DFT results

compound, symmetry, system, functional, remark, result
AlTaO4, Cmmm, -, DFT (PBEsol), without LO-TO splitting, highest-frequency Γ mode without LO–TO splitting 841 cm-1
Be5Cu, F-43m, on the lattice of Be5Pd, TPSS, -, "near-Fermi-level density of states (DOS, window half-width ≈ 0.2 eV) 0.162 states/eV per atom"
MgCd7S8, P3m1, -, evGW0@PBEsol, -, calculated band gap E_g 2.1 eV
ZrGe2, Fddd, -, SCAN, -, "near-Fermi-level density of states (DOS, window half-width ≈ 0.2 eV) 0.313 states/eV per atom"
SnFCl, P4/nmm, -, QSGW, -, calculated band gap E_g 4.4 eV
Zr2VC3, P4/mmm, on the lattice of Ta2VC3, OFR2, -, "near-Fermi-level density of states (DOS, window half-width ≈ 0.4 eV) 0.343 states/eV per atom"
NbWMo4, Cmmm, -, DFT (r2SCAN), -, "near-Fermi-level density of states (DOS, window half-width ≈ 0.2 eV) 0.473 states/eV per atom"
Ba3As2, P-3m1, -, DD-RSH-CAM, -, "calculated direct gap E_g,dir 1.192 eV"